Computed values

Formula & Case & Method & Remark & Result \\
\hline
clean W(110) & (diisopropylamino)silane adsorbed on a full inhibitor layer of butanethiol (bound by BuSH → C4H9S* + ½ H2; 6.1 per nm²), less one molecule per cell,, 1.48 nm² supercell, gas pressure 10 Pa & transition-state theory on r2SCAN+rVV10 & not checked against measurements; the reference layer relaxed to a lower form; with estimated vibrations & log10 of the equilibrium fractional coverage by the intact molecule at 250 °C, ignoring reactions -9.7 \\
amorphous HfO$_2$ surface bearing 6.7 OH groups per nm² & GeCl4 adsorbed, in-plane cell area 1.19 nm² & transition-state theory on optB88-vdW//r2SCAN+rVV10 & not checked against measurements; one patch of a glass that a learned potential made & activation energy for molecular desorption from the Arrhenius equation at 250 °C 1.06 eV; log10 of the molecular desorption rate constant in s⁻¹ at 150 °C 5.2; log10 of the molecular desorption rate constant in s⁻¹ at 250 °C 7.6; log10 of the molecular desorption rate constant in s⁻¹ at 350 °C 9.2; log10 of the molecular desorption rate constant in s⁻¹ at 450 °C 10.4 \\
pristine TiN(100) & reaction [C6H6N]* + ZrCl4 → Cl* + [C6H6N]ZrCl3 at a full inhibitor layer of aniline (bound by aniline → C6H6N* + ½ H2; 4.5 per nm²), less one molecule per cell,, in-plane cell area 1.78 nm² & optB88-vdW//r2SCAN+rVV10 & not checked against measurements; in the adsorbed product the ligand only bridges to the surface; its electronic state is in doubt & final-state energy with products adsorbed, relative to reactants at infinite separation -1.18 eV \\
Ru(0001) with O adatoms occupying 25% of the hcp hollow sites in a (2×2) array & tricarbonyl(trimethylenemethane)ruthenium adsorbed on a full inhibitor layer of (dimethylamino)trimethylsilane (bound by SiMe3(NMe2) → SiC3H9* + C2H6N*; 1.1 per nm²), less one molecule per cell,, 1.76 nm² supercell, gas pressure 10 Pa & transition-state theory on optB88-vdW//r2SCAN+rVV10 & not checked against measurements; with estimated vibrations & log10 of the equilibrium fractional coverage by the intact molecule at 250 °C, ignoring reactions 0.0 \\